Computed values

formula  space group  system  method  remark  result
fluorine ingress at the stepped (211) face of rhodium  -  1.4 F atoms/nm², from its most stable site up to 2.15 Å deep to that 2.15 to 4.3 Å deep  BEEF-vdW on rescaled rev-vdW-DF2 geometries  not checked against measurements; a host atom moved far off its site; the saddle leads to a state with a displaced host atom; not the effective barrier, as the route passes a lower minimum that would trap the atom  energy of the saddle point relative to the starting site (without zero-point energy) 1.41 eV
4H-silicon carbide  P6$_{3}$mc  Au at the Si position, 4H polytype, charge +1, spin 1, on the hexagonal site of Si, about Cs symmetry, nucleus: Si with 4 C at 1.86 to 1.88 Å, 1.86 Å from the atom with the most spin, mean of 2 alike  PBEsol on HSE06 geometries  the ground state is unsure; the isotropic part lacks core polarization  isotropic ²⁹Si hyperfine coupling a 4.56 MHz; axial ²⁹Si hyperfine coupling b (A∥ = a + 2b) -0.27 MHz
TS3 for Si–O cleavage by H$_{3}$PO$_{4}$ in the SiO$_{2}$ cluster model SiF$_{3}$-OSiH$_{3}$ in aqueous solution  -  2 further explicit waters, etchant at 1 mol/L, associative path; at this point: H transfer  B3LYP-D4/C-PCM  -  Si-O distance (bond to the leaving group) 1.804 Å; magnitude of the imaginary frequency 691 cm-1
an O vacancy with added 2 H near the interface of orthorhombic HfO2(100) on amorphous SiO2  -  0.3 Å into the orthorhombic HfO2 from interface 1  DFT-r2SCAN  one site in one model; a metastable level in HSE06; the same calculation in HSE06 missed its lab check  transition level above valence band of orthorhombic HfO2 (+2/+1) 3.91 eV; transition level above valence band of orthorhombic HfO2 (+1/0) 2.03 eV